Calculated properties

TaC (tantalum monocarbide) (space group Fm-3m, no. 225), randomly distributed substitutional F on C sites, defect-to-lattice-site ratio 12.0:100, corresponding to 24% of the carbon positions by DFT-PBEsol (remark: the lattice partly rebuilt itself on relaxing) → typical nearest-neighbour F–F separation 2.28 Å, typical shortest F–C distance for each F atom 2.68 Å, typical shortest F–Ta distance for each F atom 2.11 Å, typical nearest-neighbour C–C separation 3.11 Å, typical shortest C–Ta distance for each C atom 2.10 Å, typical nearest-neighbour Ta–Ta separation 2.93 Å
ZrSi2 (space group Cmcm), randomly placed F atoms on Si sites, 5.9 per 100 lattice sites, or 9% of the Si sites by DFT-PBEsol (remark: many defects may have changed form on relaxing) → typical nearest-neighbour F–F separation 3.64 Å, typical shortest F–Zr distance for each F atom 2.23 Å, typical shortest F–Si distance for each F atom 2.76 Å, typical nearest-neighbour Zr–Zr separation 3.53 Å, typical shortest Zr–Si distance for each Zr atom 2.68 Å, typical nearest-neighbour Si–Si separation 2.44 Å